First-principles data

When orthorhombic magnesium silicon nitride(100) (5.3 Å slab) is calculated with PBE0@PBE, the conduction band minimum below the vacuum level is 1.89 eV.
We ran MACE-MPA-0 (machine-learned potential) on CoAg [P-6m2] and found that its lowest optical-branch frequency at the BZ center (negative for an imaginary mode) is 82.49 1/cm.
We ran LDA (VWN) on NbSSe [R3m] and found that its N(E) within ~0.2 eV of E_F is 0.891 states/eV per atom and its average v_F is 2.317 10⁵ m/s.
When Na6B2Se5S [P1] is calculated with PET-OMat-S (machine-learned potential), the isotropic aggregate V_S is 1.873 km s⁻¹ and the Θ_D (elastic) is 213.9 K.
We ran r2SCAN meta-GGA on a neutral vacancy on the N sublattice (VN) in rock salt hafnium mononitride (supercell of 32 atoms) and found that its mean radial shift ⟨Δr⟩ of the defect's first neighbours (negative if inward) is -0.043 Å and its largest host-atom relaxation distance is 0.043 Å.
We ran HSE06@PBE on GeBi2Te4 [R3m] and found that its computed widest DOS gap near the Fermi level E_F is 0.345 eV and its computed E_gap (HOMO-LUMO) is 0.345 eV. Measurements on GeBi2Te4 (R-3m) find a band gap of 0.2 eV (0 K).
When the (101) surface of YOCl [P4/nmm] (6.6 Å film) is calculated with HSE06@PBE, the IP is 7.55 eV.
When a neutral K vacancy (next to 6 Cl) in K3Cl2Br [P-6m2] (24-atom cell) is calculated with PBE0 (remark: doubtful), the net spin magnetic moment per cell is 0.001 μB and the highest spin magnetic moment among all atomic sites is 0.012 μB.